Calculated properties

4H-silicon carbide, Pd_C defect, 4H phase, neutral defect on the C h site / PBEsol (remark: from a small supercell, whose images affect the defect strongly) / Pd-Si bond length (4 nearest Si atoms) 2.26 Å / Pd–Si stretching force constant for the 4 nearest Si neighbors 11.0 eV/Å²